Computed values

[r2SCAN + T-matrix and Boltzmann transport] 3C-carborundum, Ru(Si) defect, charge state q = 0 (remark: this method missed its lab check; may not be converged in the phonon mesh): threshold defect concentration (lowering the lattice thermal conductivity at 300 K by 10%) = 2.1e+18 cm⁻³, threshold defect concentration (lowering the lattice thermal conductivity at 300 K by 50%) = 6.9e+19 cm⁻³